Calculated properties

Calculations on S_P (site 1 of 4) in triclinic CrSi₄P₄ (P1, No. 1) (sublattice concentration 1/16) with PBEsol yield an electronic DOS in a window of about ±0.4 eV centered on the Fermi energy of 0.245 states/eV per atom, a total magnetic moment per cell of 7 μ_B and a largest local spin magnetic moment μ_spin of 1.809 μ_B.

With SCAN, we obtain for tetragonal Ni₂B (I4/mcm, No. 140) an electronic DOS in a window of about ±0.4 eV centered on the Fermi energy of 0.606 states/eV per atom.

Calculations on neutral Vac_Mo (next to 1 C and 2 N) in monoclinic Ti₅Mo₃C₂N₂ (C2, No. 5) (calculated in a cell of 36 atoms) with HSE06 yield an electronic DOS in a window of about ±0.4 eV centered on the Fermi energy of 0.415 states/eV per atom.

Calculations on Ni_Cr in cubic spinel CuCr₂O₄ (dopant: Ni, 25%) with LDA+U+SOC yield an electronic DOS in a window of about ±0.4 eV centered on the Fermi energy of 0.403 states/eV per atom, a total magnetic moment per cell of 8.003 μ_B, a largest local spin magnetic moment μ_spin of 2.684 μ_B and a maximum absolute site-resolved orbital moment m_orb of 0.115 μ_B.

With r2SCAN+rVV10, we obtain for Fe2AlSi (Pm-3m) an electronic DOS in a window of about ±0.4 eV centered on the Fermi energy of 0.802 states/eV per atom.

With HSE06+D3(BJ), we obtain for neutral S_Se (site 2 of 5) in trigonal TaSn₂SSe₅ (P3m1, No. 156) (calculated in a cell of 36 atoms) an electronic DOS in a window of about ±0.4 eV centered on the Fermi energy of 0.197 states/eV per atom.

Calculations on anti-ReO3-type Na₃N with rMS-RPBEl yield an electronic DOS in a window of about ±0.4 eV centered on the Fermi energy of 0.695 states/eV per atom.

Calculations on a neutral Au-on-Pt antisite in Sc3Pt2Au (P4/mmm) (24-atom cell) with PBEsol yield an electronic DOS in a window of about ±0.4 eV centered on the Fermi energy of 0.687 states/eV per atom.

With optB88-vdW, we obtain for a neutral C interstitial in Sc3ZnO (P63/m) (30-atom cell) an electronic DOS in a window of about ±0.4 eV centered on the Fermi energy of 0.775 states/eV per atom.

Calculations on trigonal Mg₃RuZn₈ (P3m1, No. 156) with AM05 yield an electronic DOS in a window of about ±0.4 eV centered on the Fermi energy of 0.253 states/eV per atom.

Calculations on neutral Va_V (next to 4 Al and 10 V) in orthorhombic V₃Al (Cmmm, No. 65) (calculated in a cell of 36 atoms) with PBEsol yield an electronic DOS in a window of about ±0.4 eV centered on the Fermi energy of 1.130 states/eV per atom.

With PBEsol, we obtain for neutral Vac_Au (12-fold site) in triclinic SrAu₃Sn₂ (P1̄, No. 2) (calculated in a cell of 24 atoms) an electronic DOS in a window of about ±0.4 eV centered on the Fermi energy of 0.352 states/eV per atom.

Calculations on Zn substituting for Mg in Mg3Y3Cu2Ga (P-62m) (1 in 9) with SG4 yield an electronic DOS in a window of about ±0.4 eV centered on the Fermi energy of 0.677 states/eV per atom.

Calculations on HfNb2WN4 (P-6m2) with HSE12s yield an electronic DOS in a window of about ±0.4 eV centered on the Fermi energy of 0.308 states/eV per atom.

With LDA, we obtain for cubic V₂MoFe (Fm3̄m, No. 225) an electronic DOS in a window of about ±0.4 eV centered on the Fermi energy of 0.845 states/eV per atom.

Calculations on tetragonal HfZrGe₂As₂ (P4mm, No. 99) with BLYP yield an electronic DOS in a window of about ±0.4 eV centered on the Fermi energy of 0.338 states/eV per atom.

With HSE06, we obtain for triclinic La₄Pd₂Ag₅ (P1̄, No. 2) an electronic DOS in a window of about ±0.4 eV centered on the Fermi energy of 0.571 states/eV per atom.

With HSE12s, we obtain for I substituting for Te (site 1 of 3) in Hf5Te8 (C2/m) (1 in 16) an electronic DOS in a window of about ±0.4 eV centered on the Fermi energy of 0.389 states/eV per atom.

With PBEsol, we obtain for Pt4ZnAu3 (Fmm2) an electronic DOS in a window of about ±0.4 eV centered on the Fermi energy of 0.757 states/eV per atom, a Hill shear modulus of 44.31 GPa, a Hill Young's modulus EH of 124.4 GPa, a maximum phonon frequency at Γ (simulation cell) of 181.4 cm-1, an alloy formation enthalpy from the Pmmn parent compounds PtZn and PtAu of -16.84 meV per atom and a Voigt-Reuss-Hill Poisson ratio ν_VRH of 0.404.

With HSE06, we obtain for cubic PdBiSe (P2₁3, No. 198) an electronic DOS in a window of about ±0.4 eV centered on the Fermi energy of 0.336 states/eV per atom.

Calculations on Zn_Al (8-fold site) in hexagonal Sc₃Co₂Al₄ (P6̄, No. 174) (sublattice concentration 1/12) with PBEsol yield an electronic DOS in a window of about ±0.4 eV centered on the Fermi energy of 0.642 states/eV per atom, a degree of spin polarisation around EF of -5.56 %, a total magnetic moment per cell of 1.451 μ_B and a largest local spin magnetic moment μ_spin of 0.494 μ_B.

Calculations on Pb_In in orthorhombic Au₄InBi (Cmcm, No. 63) (dopant: Pb, 25%) with PBEsol (remark: doubtful) yield an electronic DOS in a window of about ±0.4 eV centered on the Fermi energy of 0.324 states/eV per atom.

Calculations on neutral Vac_Ta (site 2 of 3) in tetragonal Ta₃Mo₃C₄ (P4mm, No. 99) (calculated in a cell of 40 atoms) with WC yield an electronic DOS in a window of about ±0.4 eV centered on the Fermi energy of 0.483 states/eV per atom.

Calculations on a neutral Cu-on-Se antisite (next to 2 Cu and 2 Pd) in PdCu2Se4 (Imma) (28-atom cell) with r2SCAN yield an electronic DOS in a window of about ±0.4 eV centered on the Fermi energy of 0.589 states/eV per atom.